HfZrIr [Pnma, #62] | r2SCAN | formation energy per atom -0.81 eV/atom
TaMnSi [Pnma] | r2SCAN | formation energy per atom -0.58 eV/atom
Y<sub>6</sub>GaTe<sub>3</sub>Se<sub>2</sub> [C2/m, #12] | r²SCAN+rVV10 | formation energy per atom -1.66 eV/atom
ordered IrIn<sub>0.5</sub>Ga<sub>0.5</sub> [P4/mmm, #123] | r2SCAN | formation energy per atom -0.31 eV/atom
Sc<sub>2</sub>Cu<sub>4</sub>Zn<sub>5</sub> [Fmmm, #69] | r2SCAN | formation energy per atom -0.22 eV/atom
C18H16Cl2 [P-1] | r²SCAN+rVV10 | formation energy per atom -0.04 eV/atom
Ba<sub>3</sub>Ca<sub>4</sub> [I4/mmm, #139] | r2SCAN | formation energy per atom 0.02 eV/atom
V<sub>4</sub>Cr<sub>2</sub>C<sub>3</sub>S<sub>3</sub> [C2/c, #15] | r2SCAN | formation energy per atom -0.68 eV/atom
RbLaNb2O7 [P4/mmm] | r2SCAN | formation energy per atom -3.09 eV/atom
ZrTiCu [P4/mmm, #123] | r2SCAN | formation energy per atom -0.09 eV/atom
Li<sub>4</sub>Pu<sub>3</sub>HfS<sub>8</sub> [R-3m, #166] | r2SCAN | formation energy per atom -1.85 eV/atom
BaPd<sub>4</sub>BiAs<sub>2</sub> [P4/mmm, #123] | r2SCAN | formation energy per atom -0.57 eV/atom
ZrNb2V9 [R-3m] | r2SCAN | formation energy per atom 0.07 eV/atom
V4RuIr5 [P4/mmm] | r2SCAN | formation energy per atom -0.45 eV/atom
Cs2VI5 [Fmm2] | r²SCAN+U+rVV10 | formation energy per atom -1.16 eV/atom
Ce<sub>2</sub>PaS<sub>6</sub> [Immm, #71] | r2SCAN | formation energy per atom -2.08 eV/atom
Ca<sub>2</sub>Sc<sub>3</sub>Bi<sub>4</sub> [P2<sub>1</sub>/c, #14] | r²SCAN+rVV10 | formation energy per atom -0.92 eV/atom
SrNi<sub>2</sub>Al [P6<sub>3</sub>/mmc, #194] | r2SCAN | formation energy per atom -0.32 eV/atom
KCa<sub>2</sub>Br<sub>5</sub> [Immm, #71] | r²SCAN+rVV10 | formation energy per atom -2.19 eV/atom
Mo<sub>2</sub>OsB<sub>2</sub> [Pnnm, #58] | r2SCAN | formation energy per atom -0.37 eV/atom
Cs<sub>3</sub>HgMn<sub>2</sub>Br<sub>9</sub> [R3m, #160] | r²SCAN+U+rVV10 | formation energy per atom -1.48 eV/atom
BaSrCaWO<sub>6</sub> [F-43m, #216] | r2SCAN | formation energy per atom -3.03 eV/atom
YH<sub>2</sub>Br [P-3m1, #164] | r²SCAN+rVV10 | formation energy per atom -1.26 eV/atom
La6CoIr [R-3] | r2SCAN | formation energy per atom -0.23 eV/atom